Simulation summary

| compound | symmetry | functional | cell parameter a [Å] | cell parameter along the c axis [Å] | lab value |
|---|---|---|---|---|---|
| KLaS2 (potassium lanthanum sulfide) | R-3m | HSE | 4.282 | 22.04 | a = 4.264 Å (α-NaFeO2 type, X-ray diffraction) |